AuGaSSe (P3m1); r2SCAN; calculated E_gap: 0.0 eV
hexagonal Ti6GaPb (P-6m2, #187), pressurized to 8 GPa; LDA; calculated E_gap: 0.0 eV
tetragonal rubidium niobate (P4mm, #99); HSE06@PBE (remark: doubtful: the cells may differ in a second way, such as a distortion that only some of them made, so their differences needn't come from the stated change); calculated E_gap: 3.6 eV
hexagonal V2NbN3 (P-6, #174), +0.75% biaxial strain parallel to (0001); r2SCAN; calculated E_gap: 0.0 eV
Mo3S4Se2, sheet, isotropic in-plane strain of -0.5%; GFN1-xTB (tight binding); calculated E_gap: 1.3 eV
monoclinic ordered InP0.125As0.875 (Pm, #6); HSE06; calculated E_gap: 0.3 eV
cubic sodium hexafluoroscandate (Fm-3m, #225), lattice fixed to that of Na3AlF6; HSEsol; calculated E_gap: 8.4 eV
ZrTiCl8 (P2), +1.5% biaxial strain in the (001) plane; LDA; calculated E_gap: 2.3 eV
trigonal ordered Hg0.5Zn0.5S (P3m1, #156); rSCAN; calculated E_gap: 0.9 eV
tetragonal BaPd2P2 (P4/mmm, #123); PBE; calculated E_gap: 0.0 eV
rhombohedral LiNbS3 (R-3, #148), uniaxial strain ε = +0.75% along [1-100]; HSE06@PBE; calculated E_gap: 1.9 eV
orthorhombic BC2N (Pmm2, #25), uniaxial strain ε = +3% along [010]; GW (G0W0 from PBE); calculated E_gap: 2.8 eV; vs observed: unstrained BC2N (phase not stated): band gap = 2.0 eV